formula  case  functional  remark  bond dissociation enthalpy at 298 K [kJ/mol]  Gibbs energy of reaction at 298 K and 1 bar [kJ/mol]  Gibbs energy of reaction at 500 K and 1 bar [kJ/mol]  Gibbs energy of reaction at 700 K and 1 bar [kJ/mol]
the gas-phase reaction Ti(NMe2)4(py) → Ti(NMe2)4 + pyridine  py: pyridine  ωB97M-V//PBE0-D3(BJ)  not checked against measurements  28.7  -27  -65  -103
gas-phase reaction HfMeCl3 → HfCl3 + Me  -  ωB97M-V//PBE0-D3(BJ)  not checked against measurements  326.6  282  252  223